Calculated properties

* PdCd7Cu16Si8Te8S24 (Cm): r2SCAN with spin-orbit coupling r²SCAN band gap including spin–orbit coupling 0.13 eV